DFT results

PBEsol ΔSCF on r2SCAN+rVV10 geometries run on Ru(0001)-(1×1)-H with H in all fcc hollows, surface Ru atom (bonded to 2 H and 9 Ru, and to O of the adsorbate; level with the adsorbate-free surface's top heavy atom) beside reacted AlMe2(OiPr) (split into C4H10AlO (on Ru) and CH4 (with H from the slab, with no bond to the surface)), surface concentration Γ = 0.99 nm⁻² (remark: its lab check passed, but had no case like this; other products may be lower) finished: Ru 3d5/2 binding energy (referenced to the Fermi level, calibrated to one measured line) = 279.97 eV, Ru 3d5/2 binding energy shift relative to the substrate peak = -0.02 eV